Simulation summary

4H-silicon carbide, (F_C + Be_Si) complex, 4H polytype, charge +1, on the C site with 4 Si at 1.89 Å and the Si site with 4 C at 1.89 to 1.90 Å, atom: Be with 3 C at 1.79 to 1.80 Å, part of the defect
functional: r2SCAN ΔSCF
remark: such values missed their lab check, which had only other elements; functionals differ on Be's initial-state shifts
Be 1s initial-state CLS vs. Be_Si (q = -2): 1.43 eV
final-state component of the Be 1s CLS (vs. Be_Si with q = -2): 0.36 eV

zinc-blende GaAs (F-43m), Be on Ga's site next to Si on Ga's site, charge 0, atom: Be with 4 As at 2.28 to 2.34 Å, part of the defect
functional: r2SCAN ΔSCF
remark: such values missed their lab check, which had only other elements; one k-point can split like atoms by about 0.3 eV; functionals differ on Be's initial-state shifts
Be 1s initial-state CLS vs. Be_Ga (q = -1): 0.29 eV
final-state component of the Be 1s CLS (vs. Be_Ga with q = -1): 0.01 eV